Simulation summary

We ran r2SCAN+rVV10 on the ligand transfer F* + AlCl(CH3)2 → CH3* + AlFCl(CH3), which hands CH3 to a top In atom (originally bonded to 3 O and 3 F; already with 1 CH3 in place of as many F) on fluorinated bixbyite In2O3(111), with 3.4 F per nm² (1.78 nm² cell) (remark: the ligand ends on another atom) and found that its r(C-In) in the product, atoms meant to bond is 4.78 angstrom.